WC gives LaAuSi (space group P63/mmc) a cell volume per atom of 22.8 Å³/atom. DFT (r2SCAN) gives VP (space group P63/mmc) (started as wurtzite) a phonon-limited basal-plane resistivity at 300 K of 66.05 μΩ-cm and an electronic mean free path at T = 300 K of 5.090 nm. DFT (r2SCAN) gives NaPN2 (space group I-42d) (in the unit cell of CuPN2) a low-frequency dielectric constant of 7.2. hybrid DFT (HSE06) predicts that Ba4P2O (space group Cmce) has a unit-cell edge length a of 7.155 angstrom, a unit-cell parameter b of 16.60 angstrom, a c of 7.471 angstrom, a mass per unit volume of 4.695 g/cm³, a mean nearest-neighbour (NN) spacing of 2.875 angstrom and an average distance from O to its 6 nearest neighbors of 2.727 angstrom.